Within hybrid DFT (HSE06), the S_{Te} defect (8-fold site) in Ni6GeTe2 (I4mm) (on 1 of 8 sublattice sites) is found to have a mean density of states in a window of roughly ±0.4 eV centred on E_F of 0.357 states/eV per atom. Within BEEF-vdW, the (101) face of intermetallic Sr5Mg4Zn (P4/mmm) (slab thickness = 15.9 Å) (remark: doubtful: it includes the strain energy of another functional's geometry) is found to have a surface energy per unit area of 0.61 J m-2. The V_{La}^{0} defect (site 2 of 3) in La5Si2Te (Fmmm) (32 atoms/cell) was studied in DFT-PBEsol, where its mean outward relaxation of the nearest neighbours around the defect equals 0.192 Å and its maximum host-atom displacement Δr_max equals 0.652 Å. Within PET-MAD-S 1.6 (machine-learned potential), the Sn_{Si} defect in Mg2YSi2 (magnesium yttrium silicide) (P2/m) (on 1 of 12 sublattice sites) is found to have a substitution energy of 0.47 eV. CsRbV2N4 (cesium rubidium vanadium nitride) (F-43m) was studied in MACE-MPA-0 (machine-learned potential), where its VRH shear modulus G equals 26.66 GPa, its Young's modulus (Voigt–Reuss–Hill average) equals 73.87 GPa, its largest normal-mode wavenumber at the simulation cell's Brillouin-zone center equals 948.0 1/cm, its Poisson's ratio (Voigt–Reuss–Hill average) equals 0.385, its polycrystalline longitudinal sound velocity equals 5.768 km s⁻¹ and its polycrystalline transverse sound velocity equals 2.491 km s⁻¹. Within DFT-PBEsol, the (11-20) face of K6O2Se (P-31m) (slab thickness = 10.3 Å) is found to have a calculated smallest valence-to-conduction band gap at the same k-point of 0.800 eV. The Cu_{i}^{0} defect in Ba2SrReO6 (barium strontium rhenium oxide) (C2/m) (30 atoms/cell) was studied in hybrid DFT (HSE06) (remark: doubtful: a missing or small moment may come from starting with too little spin, or none), where its spin polarization near the Fermi level equals 19.62 %, its total spin magnetic moment of the cell equals 0.936 Bohr magnetons and its largest on-site spin moment equals 0.779 Bohr magnetons. Zinc on the boron site in beta-potassium tetrahydroborate (1 in 8) was studied in hybrid DFT (HSE06), where its calculated maximum gap around the Fermi energy equals 4.919 eV, its calculated electronic gap between occupied and empty levels equals 0.510 eV, its total spin magnetic moment of the cell equals 1 Bohr magnetons and its largest on-site spin moment equals 0.148 Bohr magnetons. Within N12-SX, the (010) face of Zn3Cd2Se2Te3 (Cm) (slab thickness = 8.6 Å) is found to have an IP of 5.75 eV. BaPtSnGe2 (barium platinum tin germanide) (I4mm) was studied in DFT (LDA), where its mean density of states in a window of roughly ±0.4 eV centred on E_F equals 0.369 states/eV per atom. Within hybrid DFT (HSE06), the (100) face of Sr2AlBiO6 (strontium aluminum bismuth oxide) (I4/m) (slab thickness = 5.6 Å) is found to have a surface energy per unit area of 0.92 J m-2. Within DFT-PBEsol, W8Cr (I4/mmm) (remark: without LO-TO splitting) is found to have a top zone-centre optical mode of 261 1/cm. The (001) face of GeSi5 (P2/c) (12.3-Å-thick slab passivated with hydrogen) was studied in DFT-PBEsol, where its IP equals 4.99 eV. Within r²SCAN+rVV10, CdPbSrO2Cl2 (Cm) is found to have a calculated maximum gap around the Fermi energy of 3.291 eV and a calculated electronic gap between occupied and empty levels of 3.291 eV. As substituting for V in scheelite-type ScVO4 (I41/a) (1 in 8) was studied in LAK (remark: doubtful: it includes the strain energy of another functional's geometry), where its substitution energy equals 3.75 eV. Within DFT-PBEsol, the Li_{Pd} defect in Pd6Cu2B (palladium copper boride) (Fm-3m) (on 1 of 24 sublattice sites) (remark: doubtful) is found to have a substitution energy of -0.36 eV. The Ga_{Ge}^{0} defect (site 2 of 3) in La2Cu3GaGe4 (lanthanum copper gallium germanide) (P-4m2) (30-atom supercell, elemental reference states) was studied in BEEF-vdW (remark: doubtful: it includes the strain energy of another functional's geometry), where its E_form equals -0.10 eV. Within PET-MAD-S 1.6 (machine-learned potential), intermetallic V5Ru6Zn (Cmmm) is found to have a lowest ω_opt(Γ) (< 0 if imaginary) of 100.4 1/cm. Within hybrid DFT (HSE06), the (110) surface of Co2GaAl (Fm-3m) (8.0 Å film) is found to have a mean density of states in a window of roughly ±0.2 eV centred on E_F of 0.323 states/eV per atom. Within TASK, the V_{Bi}^{0} defect in KBiS2 (potassium bismuth sulfide) (P-3m1) (36 atoms/cell) is found to have a largest on-site spin moment of 0.116 Bohr magnetons. Within rVV10, a sheet of WSSe (Pm) (2 ML) is found to have a harmonic average of the effective mass of holes over crystal directions of 1.108 mₑ. The (001) surface of YAgSe2 (P-421m) (12.8 Å film) was studied in DFT-PBEsol, where its surface energy per unit area equals 0.44 J m-2. ZnLiFrPo2 (I-4m2) was studied in PET-MAD-S 1.6 (machine-learned potential) (remark: without LO-TO splitting), where its top zone-centre optical mode equals 317 1/cm. The Cu_{Se}^{0} defect in Cu2Sr2SSeF2 (P4mm) (32 atoms/cell) was studied in DFT-PBEsol, where its largest on-site spin moment equals 0.065 Bohr magnetons. The Fe_{Pt} defect in 1T-PtS2 (16.7% Fe doping) was studied in rVV10 (remark: doubtful: the moment doesn't fit the electron count, so bands are partly filled on this k-mesh), where its total spin magnetic moment of the cell equals 1.312 Bohr magnetons and its largest on-site spin moment equals 1.307 Bohr magnetons. Within CHGNet 0.3.0 (machine-learned potential), the (11-20) surface of BaVRuO6 (P312) (5.1 Å film) (remark: not the ground state) is found to have a surface energy per unit area of 0.21 J m-2. Within PET-OMAD-S (machine-learned potential), TiSiSb (P4/nmm) is found to have an elastic constant C44 of 101.3 GPa, a Poisson's ratio (Voigt–Reuss–Hill average) of 0.204, a polycrystalline longitudinal sound velocity of 5.992 km s⁻¹, a polycrystalline transverse sound velocity of 3.655 km s⁻¹ and a Debye temperature Θ_D from the average sound velocity of 462.9 K. The Zn_{Sn} defect (site 4 of 4) in intermetallic Au2InSn3 (P-6m2) (on 1 of 18 sublattice sites) was studied in hybrid DFT (HSE06) (remark: doubtful), where its mean density of states in a window of roughly ±0.4 eV centred on E_F equals 0.412 states/eV per atom. Within DFT (r2SCAN), the (010) surface of La2ZnPtO6 (P21/c) (11.4 Å film) is found to have a surface energy per unit area of 1.48 J m-2. Within DFT (r2SCAN), intermetallic Hf2Co3Al (P63/mmc) is found to have a mean density of states in a window of roughly ±0.4 eV centred on E_F of 0.810 states/eV per atom, a VRH shear modulus G of 79.64 GPa, a Young's modulus (Voigt–Reuss–Hill average) of 208.9 GPa, an elastic constant C11 of 345.6 GPa, an elastic constant C12 of 84.82 GPa and an elastic constant C13 of 120.0 GPa. The Hg_{Rh}^{0} defect in intermetallic RhHg2 (P4/mmm) (Rh-rich environment, 24 atoms per supercell) was studied in DFT (r2SCAN), where its E_form equals 1.06 eV. A neutral Sb vacancy in InGaAl2Sb4 (P-42m) (32-atom cell) was studied in r²SCAN+SOC, where its mean density of states in a window of roughly ±0.4 eV centred on E_F equals 0.367 states/eV per atom.